First-principles data

LDA run on trigonal InGeO3 (space group P-31m, trigonal), (10-10) face, 13.9 Å thin film finished: ionization energy = 5.82 eV
r²SCAN run on tetragonal PbB2Se4 (space group I422, tetragonal), (100) face, 3.7 Å thin film finished: ionization energy = 5.43 eV
GGA-PBEsol run on monoclinic HgZnSSe (space group Pm, monoclinic), (010) face, 14.1 Å thin film finished: ionization energy = 5.52 eV
r²SCAN run on lanthanum copper oxide La3CuO6, slab cut parallel to the (110) plane, around 10 Å in thickness, indices relative to the ordered structure's axes finished: ionization energy = 5.38 eV